Computed values

## HfP2S6 (R3)
r2SCAN results
ε_elec from r2SCAN: 5.85